Computed values

Within r2SCAN with semicore states, the 24 In atoms in amorphous InGaZnO4 with a low mass density of 5.53 g cm⁻³ (defect-free, melt-quenched sample 3) (remark: such values missed their lab check, which had only other elements; a learned potential made the glass) is found to have a ¹¹⁵In C_Q magnitude averaged over all sites of 205 MHz, a mean absolute ¹¹⁵In quadrupolar coupling constant C_Q over the 9 sites coordinated by 5 O atoms of 239 MHz and a mean absolute ¹¹⁵In quadrupolar coupling constant C_Q over the 13 sites coordinated by 6 O atoms of 183 MHz.